Calculated properties

Compound	System	Theory	Remark	Result
reaction Pt(acac)2(g) → Pt(s) + 3 C2H4(g) + 4 CO(g) + H2(g)	acac: acetylacetonate	CCSD(T) with measured sublimation enthalpies	-	ΔH(298 K) of reaction 3.12 eV
wurtzite Al0.67Sc0.33N(0001) film sandwiched between Ti-terminated TiN(111) electrodes under short-circuit conditions	8 cation planes thick, ordered alloy with zigzag chains of the rarer cation, rock-salt TiN strained to fit the film, abrupt single-domain model, with 1/3 N removed and 1/3 O added for each outermost cation at its top interface, polarized away from the top interface, at the interface that the polarization points away from	r2SCAN+rVV10	not checked against measurements; the electrode is strained by up to 5.6%	surface density of contacts between the film's Al and the electrode's Ti 14.5 per nm²; shortest Al(film)–Ti(electrode) distance 2.61 Å; interatomic distance averaged over Al(film)···Ti(electrode) contacts 2.88 Å; surface density of contacts between the film's Sc and the electrode's Ti 14.5 per nm²; shortest Sc(film)–Ti(electrode) distance 2.67 Å; interatomic distance averaged over Sc(film)···Ti(electrode) contacts 3.16 Å